- Zn₃Ga₂O₆ [R3m, No. 160], applied [11-20]–[1-100] shear of +3%: DFT-LDA effective mass of electrons 0.16 mₑ
- Y4Pd4InBi [P4/m]: PET-OMAD-S (machine-learned potential) (remark: without LO-TO splitting) highest phonon wavenumber at q = 0 (without LO–TO splitting) 177 cm⁻¹
- P₂Te₃ [P2₁/c, No. 14]: PET-OMAD-S (machine-learned potential) (remark: doubtful: it includes the strain energy of another functional's geometry) E_form 0.2 eV atom⁻¹
- t-HfO₂, at 8 GPa: r²SCAN static dielectric constant κ 46; vs observed: HfO2 (phase not stated) at ambient pressure: static permittivity = 21 (approximate value)